With r2SCAN+rVV10, we obtain for Cu3InO3 (space group P2/c) a volume per atom of 13 Å³ per atom.
Calculations on Ra2BaWO6 (space group Fm-3m) with r2SCAN yield a volume per atom of 18 Å³ per atom.